Calculated properties

Within r2SCAN+rVV10 shifted to the HSE06 gap, Pu(HPO₃)₂ (space group P-3m1, trigonal) is found to have an onset of direct absorption at 1 per μm of 4.05 eV, a calculated onset above band gap of 0.58 eV, an onset of direct absorption at 10 per μm of 4.68 eV, a direct absorption at 589 nm of 0.00 per μm and an efficiency of an ideal solar cell 0.5 μm thick by direct absorption of 0.3 %.
V₄Cr₂C₃S₃ (space group C2/c, monoclinic) was studied in r²SCAN, where its states at the Fermi level per eV per atom of its element (V 3d) equals 0.36, its states at the Fermi level per eV per atom of its element (Cr 3d) equals 0.11, its states at the Fermi level per eV per atom of its element (C 2p) equals 0.018 and its states at the Fermi level per eV per atom of its element (S 3p) equals 0.023.
Within r²SCAN, CuNpO₄ (space group P2₁/c, monoclinic) is found to have an elastic constant (C44) of 61.8 GPa, an elastic constant (C55) of 33.9 GPa, an elastic constant (C66) of 110 GPa, an elastic constant (C15) of 18.3 GPa, an elastic constant (C25) of -18.8 GPa and an elastic constant (C35) of 1.5 GPa.
Within r²SCAN, YZr₂Cu₉ (space group R-3m, rhombohedral) is found to have a mean Bader basin volume (Y) of 15.0 Å³, a mean Bader basin volume (Zr) of 15.7 Å³ and a mean Bader basin volume (Cu) of 14.5 Å³.
AgAl2 (space group P3m1) was studied in r²SCAN, where its absorption of a small sphere in water (400 to 700 nm) equals 7.5 μm²/μm³ and its absorption of a small sphere in water (700 to 1350 nm) equals 1.6 μm²/μm³.
Within r²SCAN, Ag₂(PF₆)F₂ (space group P-3m1, trigonal) is found to have a formation energy of -2.07 eV per atom.
K2PrNdSe4 (space group P2/m) was studied in r2SCAN+rVV10, where its nearest neighbours (Nd–Se) equals 2.97 Å, its nearest neighbours (Pr–Se) equals 2.99 Å and its nearest neighbours (K–Se) equals 3.29 Å.
Within r²SCAN, CaZn2Al3 (space group P6/mmm) is found to have a colour CIELAB (L*) of 85, a colour CIELAB (a*) of 4, a colour CIELAB (b*) of -2 and a colour CIELAB (C*) of 5.